At the r2SCAN level, monoclinic Lu2GeO5 (C2/c, No. 15) shows an electrons per atom (filled shells, Ge 4p) of 1.0, a band centre from the valence band top (filled shells, Ge 4p) of -4.03 eV, an electrons per atom (filled shells, O 2p) of 5.0 and a band centre from the valence band top (filled shells, O 2p) of -2.17 eV.
According to r2SCAN, orthorhombic intermetallic Er5Ni2In4 (Pbam, No. 55) has a shear modulus of 41.9 GPa, a Young's modulus of 106 GPa, a Poisson ratio of 0.27, a density of 9.50 g/cm³, a hydrostatic bulk modulus of 75.6 GPa and a universal anisotropy index of 0.48.
At the r2SCAN level, rhombohedral bismuth copper sulfide (Bi2Cu4S5) (R-3m, No. 166) shows a mean Bader basin volume (Bi) of 24.1 Å³, a mean Bader basin volume (Cu) of 13.0 Å³ and a mean Bader basin volume (S) of 22.3 Å³.
At the r2SCAN level, MgZnAl4 (Cmc21) shows a unscreened plasma energy of free electrons of 9.25 eV, a least unscreened plasma energy over polarisations of 8.68 eV, a lowest plasmon of 14.74 eV, a plasmonic quality −ε1/ε2 at 633 nm of 1.3, a sunlight absorbed by an opaque piece of 12 % and a daylight through a 10 nm film of 9 %.